First-principles data

[PET-OMAD-S (machine-learned potential)] Ir2P(111) surface (Fm-3m), film thickness 12.9 Å: γ_surf = 2.29 J/m^2
[GGA-PBEsol] MnSn2(101) surface (I4/mcm), film thickness 4.1 Å: γ_surf = 0.96 J/m^2